{"compound": "CoNbRu3Ta3", "space_group": "Amm2", "method": "LAK", "remark": "doubtful: the average over energy may be far from the value at the Fermi level itself, and can even change the other way", "density of states within about 0.2 eV of the Fermi level [states/eV per atom]": 0.747}
{"compound": "HfNbS6Sn", "space_group": "Cm", "method": "r²SCAN+D3(BJ)", "density of states within about 0.2 eV of the Fermi level [states/eV per atom]": 0.278}
{"compound": "Bi3Se4", "space_group": "R-3m", "system": "under biaxial strain of -3% in the (0001) plane, other dimensions fixed", "method": "LDA", "density of states within about 0.2 eV of the Fermi level [states/eV per atom]": 0.464, "energy relative to the unstrained cell [meV/atom]": 23.75, "mean in-plane stress, positive in tension [GPa]": -4.915}
{"compound": "GaPdV6", "space_group": "Pm-3", "method": "r2SCAN", "density of states within about 0.2 eV of the Fermi level [states/eV per atom]": 1.257, "spin polarisation near the Fermi level [%]": 29.00, "largest spin moment on one atom [μB]": 0.306}
{"compound": "Mg3Dy", "space_group": "Fm-3m", "method": "BLYP+U+SOC", "remark": "not the ground state", "density of states within about 0.2 eV of the Fermi level [states/eV per atom]": 0.508, "largest spin moment on one atom [μB]": 4.963, "largest orbital moment on one atom, in size [μB]": 2.731}
{"compound": "Hf4Mn", "space_group": "Ibam", "system": "ε_biax = +0.5% in the (001) plane", "method": "PBEsol", "density of states within about 0.2 eV of the Fermi level [states/eV per atom]": 1.183, "spin polarisation near the Fermi level [%]": -5.97, "largest spin moment on one atom [μB]": 0.776, "energy relative to the unstrained cell [meV/atom]": 0.496, "mean in-plane stress, positive in tension [GPa]": 0.824}
{"compound": "Au3In2NiSn3", "space_group": "P3m1", "method": "LDA", "density of states within about 0.2 eV of the Fermi level [states/eV per atom]": 0.449}
{"compound": "Au2CaSn2Y", "space_group": "P-3m1", "system": "at the lattice parameters of CaYCu2Sn2", "method": "SOGGA", "density of states within about 0.2 eV of the Fermi level [states/eV per atom]": 0.427}
{"compound": "Ta5VAg2", "space_group": "P-4m2", "method": "PBEsol", "density of states within about 0.2 eV of the Fermi level [states/eV per atom]": 1.262, "spin polarisation near the Fermi level [%]": 15.23, "largest spin moment on one atom [μB]": 0.920}
{"compound": "Ni2Y2Zn", "space_group": "Immm", "system": "shear strain of +0.75% between the [100] and [010] directions", "method": "PBEsol", "density of states within about 0.2 eV of the Fermi level [states/eV per atom]": 0.684, "energy relative to the unstrained cell [meV/atom]": 0.168, "shear stress [GPa]": 0.396}
{"compound": "In5ScTi4", "space_group": "P4/mmm", "method": "MS0", "density of states within about 0.2 eV of the Fermi level [states/eV per atom]": 0.629, "spin polarisation near the Fermi level [%]": 7.00, "largest spin moment on one atom [μB]": 0.474}
{"compound": "Co3Si", "space_group": "P63/mmc", "system": "uniaxial strain ∥ [0001]: +3%", "method": "AM05", "density of states within about 0.2 eV of the Fermi level [states/eV per atom]": 1.205}
{"compound": "CuPd2Zr3", "space_group": "Cmmm", "system": "at the lattice parameters of Zr3Co2Cu", "method": "PBEsol", "density of states within about 0.2 eV of the Fermi level [states/eV per atom]": 1.039}
{"compound": "AsCoPt", "space_group": "F-43m", "method": "MS-B86bl", "density of states within about 0.2 eV of the Fermi level [states/eV per atom]": 0.546, "mean Fermi velocity [10⁵ m/s]": 5.526, "spin polarisation near the Fermi level [%]": 27.74, "largest spin moment on one atom [μB]": 0.974}
{"compound": "Hf2NiSi2", "space_group": "C2/m", "system": "ε_biax = -1.2% in the (001) plane", "method": "HSE12s", "density of states within about 0.2 eV of the Fermi level [states/eV per atom]": 0.400, "energy relative to the unstrained cell [meV/atom]": 4.605, "mean in-plane stress, positive in tension [GPa]": -4.101}
{"compound": "Mg5Na", "space_group": "P6/mmm", "method": "LDA+U", "density of states within about 0.2 eV of the Fermi level [states/eV per atom]": 0.392}